Calculated properties

| formula | symmetry | system | method | remark | result | measured |
|---|---|---|---|---|---|---|
| Na2Nb4O11 | Cm | - | r²SCAN | - | magnetic moment 0.0 Bohr magnetons per atom | - |
| antifluorite Rb2O | Fm-3m | - | r²SCAN | - | lowest optical phonon frequency 109 1/cm; negative-permittivity bandwidth in the 30–330 cm⁻¹ range 125 1/cm | - |
| CsF$_3$ (caesium trifluoride) | R$\bar{3}$m, rhombohedral | - | r²SCAN with independent particles and HSE06's gap, where absorption reaches 1 per μm | by direct transitions alone, 0.17 eV above the indirect gap | photon energy at which the absorption coefficient reaches 1 μm⁻¹ 4.23 eV | - |
| Ca$_3$In$_2$Si$_3$O$_{12}$ garnet | - | - | r²SCAN, of the electrons alone, at long wavelengths | - | refractive index n 1.797; optical anisotropy Δn 0.000 | refractive index = 1.775 (at 589 nm) |
| H$_2$O (dihydrogen monoxide) | Cmcm, orthorhombic | - | r²SCAN+rVV10 | - | enthalpy of formation -1.0 eV atom⁻¹ | H2O (ice I (hexagonal), P63/mmc): formation enthalpy = -292.72 kJ/mol (273 K) |
| Mg$_2$RuH$_6$ | Fm$\bar{3}$m, cubic | - | r²SCAN+rVV10 | - | enthalpy of formation -0.4 eV atom⁻¹ | - |
| Ca$_2$RuBr$_6$ | P$\bar{3}$1m, trigonal | - | r²SCAN | - | theoretical bandgap energy 1.2 eV | - |
| BaSrCu2 | P63mc | element: Cu | r²SCAN | - | average Cu 2p3/2 screening shift 0.16 eV | - |
| Hg$_4$(OH)Cl$_3$ | Pm, monoclinic | - | HSE | - | theoretical minimum vertical gap between the valence and conduction bands 3.50 eV | - |
| GeNCl | Pca2$_1$, orthorhombic | - | r²SCAN | - | largest principal effective mass of holes 12.61 mₑ; vertical energy spacing from the valence band edge to the next band below 0.22 eV; closest approach in energy of the next band to the lowest conduction band in the vicinity of the CBM 1.41 eV; minimum energy spacing between the highest and second-highest valence bands near the band edge 0.02 eV; average in-plane electron effective mass (r2SCAN) 0.38 mₑ | - |
| Sr$_2$Pd$_2$N | Pmmm, orthorhombic | - | r²SCAN | - | mass per unit volume 6.18 g/cm^3; formation energy with respect to competing phases 118 meV/atom; DOS at E$_F$ 0.44 per eV per atom | - |
| RbNbWO$_6$ | Imma, orthorhombic | - | r²SCAN+rVV10 | - | volume per atom 15 A^3/atom | - |
| In2GeSiO6 | P312 | - | a calculation of effective masses (r²SCAN on HSE06's structure, without spin-orbit coupling) | - | averaged hole mass from the r2SCAN meta-GGA 0.65 mₑ; electron density-of-states effective mass 0.32 mₑ; m*$_e$ along the lightest axis 0.23 mₑ; largest principal value of the conduction-band effective mass tensor 0.39 mₑ; splitting between the lowest and next conduction bands at the conduction band minimum 3.40 eV; DOS effective mass m$_d$* for holes 1.18 mₑ | - |
| Pb2SnF6 | Aem2 | - | r²SCAN+rVV10 | without LO-TO splitting | highest optical phonon frequency at Γ 418 1/cm | - |
| Ba$_2$BiVO$_6$ | R$\bar{3}$, rhombohedral | - | HSE | - | theoretical bandgap energy 1.8 eV | - |
| Li$_6$MgBr$_6$Cl$_2$ | Fm$\bar{3}$m, cubic | - | r²SCAN, of the electrons alone, at long wavelengths | - | refractive index n 1.760; optical anisotropy Δn 0.000 | - |
| SrNb$_2$O$_6$ (strontium metaniobate) | Pmc2$_1$, orthorhombic | - | r²SCAN | - | enthalpy of formation -3.1 eV atom⁻¹ | - |
| Ni2AlTe2 | R-3m | - | r²SCAN+rVV10 | - | mass per unit volume 6.82 g/cm^3; cohesive energy 4.07 eV atom⁻¹; DOS at E$_F$ 0.569 per eV per atom | - |
| Tl2CdSiSe4 | I-42m | - | r²SCAN+rVV10 | - | mass per unit volume 6.74 g/cm^3; formation energy with respect to competing phases -9 meV/atom; cohesive energy 3.31 eV atom⁻¹ | - |
| Li3AlCl6 | R3 | - | HSE | - | enthalpy of formation -1.8 eV atom⁻¹ | - |
| NaGeTaO5 | C2/c | - | at 0 K, the Pockels tensor | - | largest component of the clamped Pockels tensor 0.00 pm/V; highest ratio of constant-strain n³r to relative permittivity along the field 0.00 pm/V; constant-strain EO figure of merit n³r in the most favorable direction 0.0 pm/V | - |
| Cs$_3$LuF$_6$ | Fm$\bar{3}$m, cubic | - | r²SCAN | without LO-TO splitting | highest optical phonon frequency at Γ 506 1/cm | - |
| K$_2$IrTlH$_6$ | Fm$\bar{3}$m, cubic | - | r²SCAN+rVV10 | - | mass per unit volume 5.82 g/cm^3; formation energy with respect to competing phases 26 meV/atom; cohesive energy 2.90 eV atom⁻¹ | - |
| TaNb4Te4 | I4/m | no spin | r²SCAN | - | enthalpy of formation -0.4 eV atom⁻¹ | - |